- amorphous InGaZnO4, O atom (bonded to 1 Ga and 2 Zn; 3.19 Å from the defect) at interstitial H (charge +1; as a hydroxyl; nearest metals In at 2.6 Å, Ga at 2.7 Å, Zn at 2.7 Å, Zn at 2.8 Å and Ga at 3.0 Å): DFT (r2SCAN) (remark: not checked against measurements; a learned potential made the glass; without the cell's charged background, about 0.2 eV higher per unit of positive charge; with the core hole its sign may differ) initial-state contribution to the O 1s binding energy shift from the average over O atoms in the defect-free film -0.05 eV, initial-state oxygen 1s core-electron binding energy minus that of the same atom without the defect -0.02 eV
- the reaction SiFCH3* → SiCH3* + F* on Si-terminated PtSi(011) (axes b < a < c): RPBE//rev-vdW-DF2 energy barrier for the surface reaction from the adsorbed initial state 0.77 eV
- hydroxylated monoclinic HfO2(-111), with 2.3 terminal OH and 2.3 bridging OH per nm², C atom (bonded to 3 H and O; one of 3 alike) of intact adsorbed Si(nPr)(OMe)3, coverage 0.76 per nm²: r2SCAN ΔSCF on r2SCAN+rVV10 geometries (remark: not checked against measurements) core-level C 1s binding-energy shift (relative to C bonded to 3 H and O in gaseous Si(nPr)(OMe)3) -0.82 eV, initial-state part of the C 1s shift (relative to C bonded to 3 H and O in gaseous Si(nPr)(OMe)3) 0.42 eV, final-state (screening) part of the C 1s shift (relative to C bonded to 3 H and O in gaseous Si(nPr)(OMe)3) -1.24 eV
- Ta (Im-3m), randomly distributed substitutional Al on Ta sites, concentration of 6.0 per 100 host sites: DFT-PBEsol smallest nearest-neighbour separation between aluminum atoms 2.84 Å, minimum Al–Ta nearest-neighbor distance 2.76 Å, smallest nearest-neighbour separation between tantalum atoms 2.75 Å
- AlCo (Pm-3m), free-standing (110) nanofilm (thickness 2.4 nm), 12 monolayers: r2SCAN on rescaled PBEsol geometries (remark: this method missed its lab check on elements' work functions) work function 4.90 eV
- MoSi2 (I4/mmm), slip along [100] on the (011) plane, interplanar spacing at the slip plane 0.95 Å, 3% compressive strain normal to the slip plane, work against the constant normal stress included: DFT (r2SCAN) length of the slip vector, b 3.202 Å
- one Pt atom on free-standing pristine graphene, at 6% biaxial tension: r2SCAN+rVV10 (remark: not checked against measurements) through-sheet diffusion barrier from where the atom lands 4.65 eV
- α-cristobalite SiO2(101) with 4.9 F per nm², etch step (*O)2SiF2 + ClF3(g) → (*O)SiF3 + *OClF2 (ClF3 breaking the Si-O back bond; once the site has reacted with 1 HF), 1.63 nm² cell: HSE06-D3(BJ)//r2SCAN+rVV10 with a CCSD(T) cluster correction (remark: r2SCAN+rVV10 missed its lab check on barriers; a lower path may exist; other bonds change too) reverse activation energy 0.87 eV
- wurtzite-structure AlN containing 16.7 at.% calcium and 16.7 at.% zirconium relative to total cations, (0001) layer biaxially strained by -1%, one Al32Ca8Zr8N48 quasirandom cell, no configurational averaging: r2SCAN+rVV10 (remark: not checked against measurements) static relative permittivity εr normal to c at constant strain 10.17, clamped static relative permittivity along the c axis 12.88
- SbOCl + Cl⁻ channel of DEA to gaseous SbOCl2: r2SCAN-D4//ωB97X-D3(BJ) (remark: not checked against measurements) thermochemical reaction threshold ΔE(0 K) -1.68 eV
- an O vacancy holding one H in amorphous Ga-Zn oxide (Ga:Zn = 1:1), charge -1, with H bonded to Zn at 1.64 Å, Ga at 1.79 Å, and 2.63 Å from the nearest O: DFT (r2SCAN) (remark: a learned potential made the glass; this method's wavenumbers just missed their lab check) highest H vibrational frequency in the harmonic approximation 1545 1/cm, Bader atomic charge of H -0.44 e
- the gas-phase abstraction Ru(PhEt)(chd) + OH → Ru(cyclo[CH2CHCHCHCHCH])(PhEt) + H2O, PhEt: ethylbenzene, chd: 1,3-cyclohexadiene: PBE0-D3(BJ)//ωB97X-D3(BJ) (remark: the same calculation in ωB97M-V missed its lab check on activation energies; part of the path wasn't followed, so the barrier may be higher) ΔH‡(298 K) relative to separated reactants on the doublet surface -69.1 kJ mol⁻¹
- Nb (Im-3m), Pt on Nb's site next to a vacancy of Nb, in the lowest form on its migration path: DFT-PBEsol (remark: this method missed its lab check) relaxation volume -11.5 Å³
- the gas-phase ion-pair formation e⁻ + HfI4 → HfI3⁺ + I⁻ + e⁻: B2GP-PLYP-D3(BJ)//ωB97X-D3(BJ) (remark: not checked against measurements) thermochemical reaction threshold ΔE(0 K) 8.15 eV
- oxygen vacancy near the a-ZrO2/a-Al2O3 interface, 5.2 Å into the amorphous Al2O3 from interface 1, total charge +1, reaction: H in the O vacancy → the vacancy + H on a nearby anion: hybrid DFT (HSE06) (remark: one path at one site in one model; not checked against measurements) Ea,fwd 1.46 eV, reverse activation energy 1.10 eV, ΔE = E_final − E_initial 0.36 eV
- 180° domain wall on the (10-10) plane in wurtzite Al0.417In0.583N, inversion boundary IDB* with zigzag structure, one sample of random alloy disorder on 216 sites: r2SCAN+rVV10 (remark: not checked against measurements) domain wall energy 263 mJ/m²
- gaseous CrF, name: chromium monofluoride: binary-encounter-Bethe (BEB) theory on Hartree-Fock orbitals with an ωB97M-V threshold (remark: not checked against measurements; Hartree-Fock's electronic state may differ from DFT's) total electron ionization cross section at 70 eV 4.44 Å², total electron ionization cross section at 100 eV 4.51 Å², total electron ionization cross section at 200 eV 3.96 Å², total electron ionization cross section at 500 eV 2.59 Å², total electron ionization cross section at 1000 eV 1.65 Å²
- clean β-Si3N4(0001), etch step HBr(g) → Br (on 1 Si) + H (on 1 N) (HBr splitting its H-Br bond, starting over Si and N), 1.50 nm² supercell: r2SCAN+rVV10 (remark: not checked against measurements; the surface is metastable, as it has a lower form) binding energy of the reactant on the surface before reaction (negative if bound) -0.87 eV, reaction energy with the separated reactants as the zero of energy -3.55 eV
- pristine (110) facet of Mo, ordered monolayer of the alkyne C6H10 (R-C≡CH → RCC* + ½ H2, R = butyl), 3.58 × 10¹⁴ molecules/cm², 1 per cell: r2SCAN+rVV10 on rev-vdW-DF2 geometries (remark: not checked against measurements) energy change per molecule on reaction of the gas with the uncoated surface (negative if energy is released) -4.01 eV, surface work function prior to functionalisation 4.76 eV
- wz-Al0.75Sc0.25N with a cation-site Ga concentration of 8.33%, biaxially strained (+3%) (0001) film, single Al32Sc12Ga4N48 SQS, coherent polarization reversal through the layered hexagonal phase: DFT (r2SCAN) (remark: the same calculation in r2SCAN+rVV10 missed its lab check; real films switch at far lower fields) intrinsic coercive field for forward switching, from the steepest slope of the energy path 16.2 MV/cm, ideal coercive field from the steepest point of the switching energy profile, backward 15.5 MV/cm
- BMe3 adsorbed on hydroxylated α-Al2O3(0001), with 15.3 bridging OH per nm², coverage 0.73 per nm², intact: HSE06-D3//r2SCAN+rVV10 (remark: not checked against measurements) adsorption energy E_ads (negative = exothermic) -0.60 eV
- isolated C⁰–Mn⁰ atom pair, lowest-lying state found, central collision (b = 0), energy in the centre-of-mass frame: scalar-relativistic LDA (remark: not checked against measurements) r_min at 1000 eV 0.3318 Å, r_min at 3000 eV 0.2052 Å
- V_O in a-In-Ga-Zn-O (In:Ga:Zn = 1:2:1), mean over 5 sites with 1 In + 1 Ga + 1 Zn around the O site, Fermi level at the conduction band minimum, against ½O2: hybrid DFT (HSE06) (remark: a learned potential made the glass; not checked against measurements) formation energy in charge state 0 3.58 eV
- one Li atom on free-standing graphene with a four-atom hole (one C and its three neighbours) whose 6 rim atoms each carry one H: r2SCAN+rVV10 (remark: not checked against measurements) through-sheet diffusion barrier from where the atom lands 0.64 eV
- initially bare Ru(0001), after adsorbing 7.9 Br per nm², reaction 1/2 Br2(g) → Br(surface), 0.76 nm² cell: rev-vdW-DF2//r2SCAN+rVV10 (remark: r2SCAN+rVV10 missed its lab check) integral reaction energy at this coverage, averaged from zero coverage -2.01 eV, average reaction energy from 5.3 per nm² to this coverage -1.00 eV
- nucleophilic attack by F⁻(aq) on the SiON model cluster Si(NH2)(OH)2-OSiH3 with rupture of the Si–O bond, 3 additional explicit H₂O, etchant at 1 mol L⁻¹, associative reaction path: ωB97M-V/SMD//B3LYP-D4 (remark: this method missed its lab check) electronic energy ΔE of the prereaction complex referenced to the free reactants -64.0 kJ mol⁻¹, electronic energy of the Si–F bond-forming first transition state with respect to the separated reactants -38.9 kJ mol⁻¹, electronic energy of INT (adduct) relative to infinitely separated reactants -63.4 kJ mol⁻¹, electronic energy of TS2 (Si-O bond cleavage) relative to the separated reactants -16.9 kJ mol⁻¹, product complex (PC) electronic energy relative to infinitely separated reactants -77.0 kJ mol⁻¹
- gas-phase reaction SeH(NEt2) → SeH + NEt2: ωB97M-V//PBE0-D3(BJ) (remark: not checked against measurements) bond dissociation enthalpy at 298 K 193.0 kJ mol⁻¹, reaction Gibbs energy, ΔrG, at T = 298 K and p = 1 bar 144 kJ mol⁻¹, reaction Gibbs energy, ΔrG, at T = 500 K and p = 1 bar 111 kJ mol⁻¹, reaction Gibbs energy, ΔrG, at T = 700 K and p = 1 bar 79 kJ mol⁻¹
- gas-phase protolysis CoCp2 + CH3OH → Co(CH3O)Cp + CpH: ωB97M-V//ωB97X-D3(BJ) Eckart tunneling factor at the highest transition state (100 °C, quartet path) 1, Eckart tunneling factor at the highest transition state (200 °C, quartet path) 1, Eckart tunneling factor at the highest transition state (300 °C, quartet path) 1, Eckart tunneling factor at the highest transition state (400 °C, quartet path) 1
- the reaction CHOH* → CH* + OH* on Al-terminated Al3Ta(110): rev-vdW-DF2 (remark: not checked against measurements) ΔEr (each adsorbed species calculated separately) -1.80 eV
- three-N-backed Al dangling-bond trap near Si3N4 on polar-face Al0.25Ga0.75N, 0.7 Å into the Al0.25Ga0.75N from interface 1, the metal face, (0001), of Al0.25Ga0.75N against Si3N4, total charge 0, reaction: among the atoms of Al-H + HF, a step that breaks Al-H and N-H and forms H-H: HISS (remark: one path at one site in one model; a more direct path may be much lower; not checked against measurements) Ea,fwd 0.47 eV, reverse activation energy 0.66 eV
- Ru⁺ + H + 2e⁻ channel of gas-phase RuH electron ionization: B2GP-PLYP-D3(BJ)//ωB97X-D3(BJ) (remark: not checked against measurements; includes a large, rough spin-orbit shift; an atom's spin-orbit lowering may be too small) thermochemical reaction threshold ΔE(0 K) 9.68 eV
- amorphous indium zinc oxide with an atomic In:Zn ratio of 1:2, O atom (bonded to 1 In and 3 Zn; 3.47 Å from the defect) at an O vacancy holding one H (charge -1; as H on metal; the missing O was bonded to 4 In; nearest metals In at 1.9 Å, In at 2.2 Å, In at 2.3 Å, In at 2.7 Å and Zn at 2.9 Å): DFT (r2SCAN) (remark: not checked against measurements; a learned potential made the glass; it may ionize in a larger cell; metals trap two of the electrons, and in HSE06 such forms are almost never as stable as charge +1; without the cell's charged background, about 0.2 eV higher per unit of positive charge; with the core hole its sign may differ) initial-state contribution to the O 1s binding energy shift from the average over O atoms in the defect-free film 0.25 eV, initial-state oxygen 1s core-electron binding energy minus that of the same atom without the defect 0.08 eV